Computed values

[DFT (r2SCAN)] Ru5 Ta1 [P-62m]: electronic density of states near the Fermi level (within about 0.2 eV) = 1.017 states/eV per atom, direction-averaged ωp = 5.039 eV, Drude ħω_p (ab-plane component) = 4.880 eV, unscreened plasma frequency along c = 5.342 eV, orientationally averaged ρλ figure of merit = 7.609 10⁻¹⁶ Ω m², ab-plane ρ × λ = 8.012 10⁻¹⁶ Ω m²
[hybrid DFT (HSE06)] Cu1 Nb1 [Cmcm] (remark: doubtful: it includes the strain energy of another functional's geometry): formation energy from the elements = 0.11 eV atom⁻¹
[DFT (r2SCAN)] As1 In6 P1 S4 [C2/m]: electronic density of states near the Fermi level (within about 0.4 eV) = 0.272 states/eV per atom
[DFT (r2SCAN)] Ag3 In2 Sc1 Te6 [C2]: formation energy from the elements = -0.51 eV atom⁻¹
[DFT (r2SCAN)] Ag4 In2 La1 [I4/mmm]: atomic volume = 21.4 Å³ per atom
[DFT-PBEsol] F6 Pd1 Pt1 [R-3], +1% uniaxial strain along [0001]: electronic density of states near the Fermi level (within about 0.2 eV) = 1.164 states/eV per atom, E_strained − E_unstrained = 0.134 meV atom⁻¹, uniaxial stress (tension positive) = 0.380 GPa
[PET-OMAD-S (machine-learned potential)] Se3 Sr1 [Pc]: K0 = 30 GPa
[BEEF-vdW] As1 Ge1 La2 Pd2 [P-6m2], at 1 GPa: atomic volume = 23.0 Å³ per atom
[DFT (r2SCAN)] Al2 O4 Sr1 [C2], +0.75% biaxial strain in the (010) plane: cell length a = 9.042 Å, b lattice parameter = 5.035 Å, c lattice constant = 8.565 Å, mass density = 3.509 g/cm³, average distance from each atom to its closest neighbor = 1.860 Å, shortest bond length from Sr to its first coordination sphere = 2.512 Å
[hybrid DFT (HSE06)] Al1 Bi1 Ga2 In3 P5 [Cm]: orientationally averaged effective hole mass (harmonic average) = 0.148 m₀, E_mix (ref. In3Al3P5Bi and In3Ga3P5Bi, both Cm) = -9.360 meV atom⁻¹
[SevenNet-0 (machine-learned potential)] Cd1 Co1 Ni1 Pb1 [F-43m]: K0 = 110 GPa
[DFT-PBEsol] Be1 Cd2 Te5 Zn2 [R3m], on the lattice of BeHg2Zn2Te5: lowest zone-center optical phonon frequency (negative if imaginary) = 23.23 cm^-1
[DFT (LDA)] Pt1 Ru1 W1 [P4/nmm]: electronic density of states near the Fermi level (within about 0.2 eV) = 0.595 states/eV per atom
[DFT-PBEsol] Cs2 H4 K1 Rb1 [P4/mmm]: orientationally averaged effective hole mass (harmonic average) = 0.627 m₀, shear modulus (VRH average) = 8.25 GPa, modulus of elasticity (Hill average) = 19.97 GPa, highest Gamma-point phonon wavenumber of the calculated cell = 598.3 cm^-1, Voigt-Reuss-Hill Poisson ratio ν_VRH = 0.210, polycrystalline P-wave velocity = 2.768 km s⁻¹
[hybrid DFT (HSE06)] Ag1 Ga1 Hg2 Se4 [I-42m]: atomic volume = 27.3 Å³ per atom
[DFT (r2SCAN)] Ca4 Cl1 I1 P2 [R-3m]: formation energy from the elements = -1.82 eV atom⁻¹